Computed values

rev-vdW-DF2 predicts that the band of the bend of CH bonded to two C and Hf (mixed with the C-C stretch of CH bonded to two C and Hf; the 3rd highest in wavenumber of 5 such; 8 modes per cell) at the reacting site after the step O-Hf(C5H5)2Cl* + H2O → O-Hf(C5H5)2(OH)* + HCl (earlier: HfCp2Cl2 binds at O-H and loses Cl as HCl) on α-cristobalite SiO2(101) with 4.9 single silanols per nm² (1.6 nm² cell) (remark: not checked against measurements; the product may have lower forms) has an infrared band strength per cell for out-of-plane polarisation of 53 km/mol. PBEsol gives the band of the antisymmetric Si-N stretch of NH2 bonded to two Si (mixed with the bend of NH bonded to two Si; 2 modes per cell) at the reacting site after the step N-MoF5* + NH3 → N-MoF4(NH2)* + HF (earlier: MoF6 binds at N-H and loses F as HF; one surface proton had also moved) on β-Si3N4(0001) with NH2 and NH coverages of 6.0 and 6.0 nm⁻² (cell area 1.5 nm²) (remark: not checked against measurements; the product may have lower forms; less sure, as it couples to atoms that were held) an infrared band strength per cell for out-of-plane polarisation of 3.8 km/mol. r2SCAN+rVV10 predicts that the band of the bend of SiH bonded to Ge and two Si (2 modes per cell) at the reacting site after the step SiH3Cl(g) → SiH2Cl* + H* (at the two atoms of one dimer (bare Si and bare Ge)) on clean, 2×1-reconstructed (001) face of silicon (cell area 2.4 nm²) (remark: not checked against measurements; the product may have lower forms) has an infrared band strength per cell for out-of-plane polarisation of 0.4 km/mol.